Simulation summary

Q: What does RPBE give for a single Co adatom on Cu(111) with a quarter monolayer of I (remark: not checked against measurements; the search for paths was incomplete; the added element's arrangement is assumed)?
A: The lowest hopping diffusion barrier is 0.124 eV.

Task: estimate the r2SCAN+rVV10 result for a single Si atom adsorbed on Mo(211) (remark: this method missed its lab check on barriers; the slab's magnetism may be an artefact).
Answer: lowest hopping diffusion barrier 0.614 eV, adatom migration barrier for hopping in the second most favourable direction 1.968 eV and energy barrier for the exchange mechanism with a surface atom 1.770 eV

Task: estimate the PBEsol result for a single Pd atom adsorbed on monolayer 1T-PtSe₂ (remark: the same calculation in r2SCAN+rVV10 missed its lab check on barriers).
Answer: lowest hopping diffusion barrier 0.255 eV

Task: estimate the r2SCAN+rVV10 result for a single W adatom on Al(111) with Sn in a quarter of its top layer (remark: not checked against measurements; a lower route may have been missed; the adatom is metastable, as it's lower once it enters or rearranges the surface; it may sink or react before it hops; the adatom is partly embedded, or the surface buckles under it; the added element's arrangement is assumed).
Answer: lowest hopping diffusion barrier 1.534 eV and energy barrier for the exchange mechanism with a surface atom 0.484 eV

Q: What does r2SCAN+rVV10 give for a single Cl atom adsorbed on monolayer 1T-SnS₂ (remark: this method missed its lab check on barriers)?
A: The lowest hopping diffusion barrier is 0.392 eV.

Q: What does PBEsol give for an isolated Ag atom on a single WS₂ layer (remark: the same calculation in r2SCAN+rVV10 missed its lab check on barriers)?
A: The lowest hopping diffusion barrier is 0.068 eV.

Q: What does r2SCAN+rVV10 give for a single titanium adatom on tantalum (110) subjected to 1.5% in-plane biaxial compression (remark: not checked against measurements; functionals disagree on its spin)?
A: The lowest hopping diffusion barrier is 0.137 eV.

Task: estimate the RPBE result for a single Pd adatom on TiN(111), with a full layer of NH in the places of the next N (remark: the same calculation in r2SCAN+rVV10 missed its lab check on barriers; an idealized termination).
Answer: lowest hopping diffusion barrier 0.204 eV

Task: estimate the PBEsol result for a single Ta adatom on Zn(0001) (remark: the same calculation in r2SCAN+rVV10 missed its lab check on barriers).
Answer: lowest hopping diffusion barrier 1.094 eV

Q: What does HSE06//r2SCAN+rVV10 give for an isolated Pb atom on a single MoTe₂ layer (remark: the same calculation in r2SCAN+rVV10 missed its lab check on barriers)?
A: The lowest hopping diffusion barrier is 0.093 eV.

Task: estimate the r2SCAN+rVV10 result for a single Ir adatom on Ni(111) under 1.5% of biaxial compression (remark: not checked against measurements).
Answer: lowest hopping diffusion barrier 0.050 eV

Task: estimate the RPBE result for a single Zn adatom on bare NiAl(110) (remark: the same calculation in r2SCAN+rVV10 missed its lab check on barriers).
Answer: lowest hopping diffusion barrier 0.224 eV and adatom migration barrier for hopping in the second most favourable direction 0.383 eV

Task: estimate the PBEsol result for a single H adatom on monolayer h-BN (remark: the same calculation in r2SCAN+rVV10 missed its lab check on barriers).
Answer: lowest hopping diffusion barrier 0.133 eV

Q: What does r2SCAN+rVV10 give for an adsorbed Pt monomer on Au(111) stretched biaxially by 1.5% (remark: not checked against measurements)?
A: The lowest hopping diffusion barrier is 0.201 eV.

Task: estimate the PBEsol result for an adsorbed Fe monomer on Si(100)-(2×1) with one Cl at each end of every surface dimer (remark: the same calculation in r2SCAN+rVV10 missed its lab check on barriers; the search for paths was incomplete; the adatom is metastable, as it's lower once it enters or rearranges the surface; it may sink or react before it hops; it lies within the top layers, so is no ordinary adatom).
Answer: lowest hopping diffusion barrier 1.205 eV and adatom migration barrier for hopping in the second most favourable direction 1.301 eV

Q: What does PBEsol give for a single Au adatom on Rh(111) (remark: the same calculation in r2SCAN+rVV10 missed its lab check on barriers)?
A: The lowest hopping diffusion barrier is 0.139 eV.

Task: estimate the PBEsol result for a single B atom adsorbed on Ru(10-10) (remark: the same calculation in r2SCAN+rVV10 missed its lab check on barriers).
Answer: lowest hopping diffusion barrier 0.817 eV and adatom migration barrier for hopping in the second most favourable direction 1.134 eV

Task: estimate the r2SCAN+rVV10 result for a single Re atom adsorbed on the bare (001) surface of W₂N in the tetragonal β-Mo₂N structure (remark: this method missed its lab check on barriers; the adatom is only metastable, as it can enter the surface; the adatom is metastable, as it's lower once it enters or rearranges the surface; functionals disagree on its spin; the slab's magnetism may be an artefact; the surface is metastable, as it has a lower form).
Answer: lowest hopping diffusion barrier 1.322 eV

Q: What does r2SCAN+rVV10 give for a single Ag atom adsorbed on Hf(0001) (remark: this method missed its lab check on barriers; the slab's magnetism may be an artefact)?
A: The lowest hopping diffusion barrier is 0.111 eV.

Q: What does r2SCAN+rVV10 give for a single Co adatom on monolayer MoSe2 (remark: this method missed its lab check on barriers; assumes that the spin changes freely along the path)?
A: The lowest hopping diffusion barrier is 0.681 eV.

Q: What does HSE06//r2SCAN+rVV10 give for a single Ge adatom on bare wurtzite ZnO(10-10) (remark: the same calculation in r2SCAN+rVV10 missed its lab check on barriers; the adatom is metastable, as it's lower once it enters or rearranges the surface)?
A: The lowest hopping diffusion barrier is 0.251 eV and the adatom migration barrier for hopping in the second most favourable direction is 1.480 eV.

Q: What does r2SCAN+rVV10 give for an adsorbed Mn monomer on Ag(111) stretched biaxially by 3% (remark: not checked against measurements)?
A: The lowest hopping diffusion barrier is 0.044 eV.

Q: What does r2SCAN+rVV10 give for a lone Ta adatom on biaxially stretched single-layer WSe₂ (1.5% tensile strain) (remark: this method missed its lab check on barriers; the adatom is metastable, as it's lower once it enters or rearranges the surface; it may sink or react before it hops)?
A: The lowest hopping diffusion barrier is 0.660 eV.

Q: What does RPBE give for a single Co adatom on Zr(0001) (remark: the same calculation in r2SCAN+rVV10 missed its lab check on barriers; the adatom is metastable, as it's lower once it enters or rearranges the surface; the program warned about an electronic state; functionals disagree on its spin; the slab's magnetism may be an artefact)?
A: The lowest hopping diffusion barrier is 0.312 eV.